Simulation summary

formula	space group	functional	formation energy [eV per atom]	observed
nickel monoboride (NiB)	I4$_1$/amd, no. 141	r²SCAN+rVV10	-0.24	NiB (orthorhombic, Cmcm): formation enthalpy -46.4 kJ/mol (298 K)
Mn2FeSn	F-43m	r2SCAN	0.13	-